[r²SCAN] CaAgSb (space group Pnma), +1.5% biaxial (001) strain at constant perpendicular cell length: median optical excitation energy = 2.879 eV, E_strained − E_unstrained = 4.050 meV atom⁻¹, average in-plane normal stress (+ tensile, − compressive) = 1.719 GPa